r²SCAN predicts that Sc5Sb4Se in Immm has a ⟨q_Bader⟩(Sc) of 1.59 e, a ⟨q_Bader⟩(Sb) of -1.63 e and a ⟨q_Bader⟩(Se) of -1.46 e.
r²SCAN+rVV10 predicts that C9H16N2O3 in P-1 has a formation enthalpy of -0.35 eV per atom.
r²SCAN predicts that inverse Heusler Mn2CoSi has an Im ε_inter at ħω = 3 eV of 20 and an Im ε_inter at ħω = 5 eV of 8.5.
r²SCAN+rVV10 gives SmTe2 (samarium ditelluride) in P4/nmm an Im ε_inter at ħω = 3 eV of 9.7 and an Im ε_inter at ħω = 5 eV of 12.